DFT results

Compound, Symmetry, Case, Method, Result
SiGe, Ama2, -1.6% uniaxial strain along [100], r2SCAN, longest distance from Si to its first shell of neighbours 2.418 Å; mean transverse strain 0.303 %
SiGeC14, Imm2, -0.75% biaxial strain in the (100) plane, PBE, longest distance from Si to its first shell of neighbours 1.786 Å; strain normal to the (100) plane 0.208 %
B27 TiSi, -, "ε_[010] = +1%, uniaxial", LDA, longest distance from Si to its first shell of neighbours 2.715 Å; mean transverse strain -0.289 %
ordered Sn0.5Ge1.5SiN4, Pm, "ε_[100] = -1%, uniaxial", PBEsol, longest distance from Si to its first shell of neighbours 1.806 Å; mean transverse strain 0.237 %
ordered Si0.5Sn0.5, Imm2, (001) plane strained biaxially by +1.2%, PBE, longest distance from Si to its first shell of neighbours 2.644 Å; strain normal to the (001) plane -0.976 %
TaV2NbSi4, Pmmm, at 8 GPa, PBEsol, longest distance from Si to its first shell of neighbours 2.861 Å; change in volume -4.095 %
ordered Ge1.5Si1.5N4, C2, "ε_[001] = -2.4%, uniaxial", LDA, longest distance from Si to its first shell of neighbours 1.753 Å; mean transverse strain 0.851 %
TiTaSi4, F222, +1% biaxial strain in the (010) plane, r2SCAN, longest distance from Si to its first shell of neighbours 3.267 Å; strain normal to the (010) plane -0.277 %